compound	space group	theory	result
InZrF5	C2/c, monoclinic	DFT (r2SCAN)	effective hole mass along the ab-plane normal 0.89 m₀; m*_h,b 2.7 m₀; effective hole mass parallel to a 5.5 m₀
C7H12Cl6N6O6	C2, monoclinic	r2SCAN + spin-orbit coupling	VB spin splitting 0.00 meV; energy separation of the spin-split conduction bands 2 meV
LaIr2GaSi	I4mm, tetragonal	DFT (r2SCAN)	Im ε_inter at ħω = 3 eV 13; Im ε_inter at ħω = 5 eV 9.3
Ba2Ca2Sb2S	I4/mmm, tetragonal	r2SCAN+rVV10	atomic volume 34.9 Å³/atom